| crystal | symmetry | functional | result |
|---|---|---|---|
| orthorhombic CrWN$_2$ | Amm2 | r2SCAN | maximum local magnetic moment 2.84 μ_B; J$_s$ 0.00 T; ferromagnetic stabilization energy relative to the lowest competing magnetic order -425 meV per magnetic atom |
| trigonal Y$_4$CoSi$_2$ | P$\bar{3}$ | r2SCAN | heat of formation -0.58 eV/atom |
| tetragonal Ag$_2$MgGeTe$_4$ | I$\bar{4}$2m | r2SCAN+rVV10 | shear modulus μ 13 GPa; elastic modulus 36 GPa |
| Mg3GeO5 | R-3m | r2SCAN | net spin moment 0.00 μB per atom |